Simulation summary

VASP (PBEsol, Makov-Payne) predicts that HfO2 with a vacant four-coordinated site next to titanium and scandium under Δμ(O) = −4.5 eV conditions has a vertical excitation energy of the first trapped electron to the conduction band edge of 2.29 eV.